First-principles data

We ran PBEsol on Fe₂AlCo₃ (P3̄m1) (remark: doubtful: it includes the strain energy of another functional's geometry) and found that its formation energy per atom is -0.22 eV per atom.

We ran r²SCAN on ordered InP₀.₅As₀.₅ (P4̄m2) and found that its electron band mass is 0.04 m0.

We ran PBEsol on a neutral scandium vacancy in ordered Sc₀.₅Al₀.₅N (C2/m) (32-atom supercell) (remark: doubtful) and found that its M_tot per cell is 0.148 μ_B and its maximum spin magnetic moment on a single atom is 0.047 μ_B.

We ran r²SCAN on the m-zirconia(100) surface (15.2-Å-thick slab) and found that its specific surface energy is 1.72 J/m2. In experiments on ZrO2 (monoclinic, P21/c), the mean surface energy is 2.9 J/m² (surface enthalpy, hydrated surface, averaged over facets, calorimetry on nanoparticles).

We ran HSE03 on the SnGe₂Te₃(010) surface (Cm) (8.5-Å-thick slab) and found that its VBM depth below vacuum is 4.69 eV.

We ran PBE on barium-site lanthanum in rhombohedral barium titanate (1-in-7 doping, with -1% equibiaxial strain parallel to (0001)) (remark: doubtful) and found that its substitution energy is -1.09 eV.

We ran PW91 on the (11-20) surface of InGaPAs (P3m1) (6.1 Å film) and found that its calculated band-gap energy is 1.05 eV.

We ran PBE+D3(BJ) on BiSb₃Se₄Te₂ (Pm) and found that its formation energy per atom is -0.22 eV per atom.

When a neutral nitrogen vacancy (site 2 of 2) in β-silicon nitride (28-atom supercell) is calculated with r²SCAN, the average outward movement of the atoms coordinating the defect site is -0.099 angstrom and the displacement d_max of the most displaced host atom is 0.206 angstrom.

We ran r²SCAN on a sheet of Pb2Ge6S3Se5 and found that its electron band mass is 0.45 m0.

We ran r²SCAN on Sn₄Si₄C₅Ge₃ (Pm) and found that its formation energy per atom is 0.47 eV per atom.

When a neutral silicon-on-germanium antisite defect in ordered W₀.₅Mo₀.₅Ge₀.₅Si₁.₅ (P4mm) (24-atom supercell, elemental reference states) is calculated with PBE (remark: doubtful: it includes the strain energy of another functional's geometry), the formation enthalpy is -0.80 eV.

When WHfO₄ (Pmmm) is calculated with PBEsol, the cell length a is 3.025 angstrom, the unit-cell parameter b is 6.820 angstrom, the c lattice constant is 6.836 angstrom, the crystallographic density Dx is 10.04 g/cc, the mean distance to the closest neighbouring atom is 2.017 angstrom and the shortest interatomic distance is 1.983 angstrom.

We ran PW91 on HfCo₂Si₂ (I4/mmm) and found that its density of electronic states g(E) within roughly 0.4 eV on either side of the Fermi level is 0.542 states/eV per atom.

We ran r²SCAN+D3(BJ) on Al₃Cu₂ (P3̄m1) and found that its density of electronic states g(E) within roughly 0.4 eV on either side of the Fermi level is 0.245 states/eV per atom.

We ran rev-vdW-DF2 on a sheet of TaNbCS2 (remark: doubtful: it includes the strain energy of another functional's geometry) and found that its E_mix (reference: Nb₂CS₂ and Ta₂CS₂ sheets of the same type) is -1.151 meV/atom.